Rh8ZnGeSi2 (Pm) was studied in r2SCAN, where its calculated band-gap energy equals 0.00 eV. As2Te2Se (R-3m) was studied in r2SCAN+rVV10, where its bulk modulus equals 36 GPa. Ni2CrWO8 (Amm2) was studied in r2SCAN, where its bulk modulus equals 81 GPa. Within r2SCAN, KGa2F6 (Fm-3m) is found to have a shear modulus μ of 42 GPa and a Young's modulus E of 110 GPa. LaSc2IrTe6 (Cmc21) was studied in HSE06, where its calculated band-gap energy equals 1.47 eV. The (001) facet of alpha-La2W2O9 was studied in r2SCAN, where its surface energy γ equals 0.62 J/m². MgAu4Cd3 (Im-3m) was studied in r2SCAN, where its mass per unit volume equals 12.82 g/cm³, its ΔE vs. competing phases equals 24 meV/atom and its density of states at the Fermi level equals 0.25 per eV per atom. Sr2WO5 (Pnma) was studied in r2SCANh, where its high-frequency dielectric constant ε∞ equals 3.92, its frequency of the softest optical mode at the Brillouin-zone center equals -73 cm-1 and its highest Γ-point phonon frequency including LO–TO splitting equals 892 cm-1. Ba5Nb3O11 (P4/mmm) was studied in r2SCAN, where its atomic volume equals 15.5 A^3/atom. HgSe2 (P3121) was studied in HSE06, where its calculated direct gap Eg^dir equals 1.71 eV. TlBi (P21/m) was studied in r2SCAN+rVV10, where its mass per unit volume equals 10.92 g/cm³, its E_coh equals 2.44 eV per atom and its density of states at the Fermi level equals 0.455 per eV per atom. Ag2MgSnTe4 (I-4) (temperature: 300, bands: hse06, carriers: holes, doping: 19) was studied in AMSET without the carriers' screening of phonons (r2SCAN's bands fitted to HSE06's, with spin-orbit coupling), where its AMSET hole drift mobility at T = 300 K equals 95 cm²/Vs, its second-best-axis μp at 300 K computed with AMSET equals 85 cm²/Vs, its relative contribution of polar optical phonons to hole scattering in the pure crystal at 300 K equals 94 %, its polar optical phonon scattering rate of holes in the pure crystal at 300 K equals 32.3 per ps, its hole drift mobility μ computed using AMSET at a carrier density of 10¹⁹ cm⁻³ and 300 K equals 56 cm²/Vs and its electrical conductivity σ computed with AMSET for 10¹⁹ cm⁻³ hole doping at 300 K equals 90 S/cm.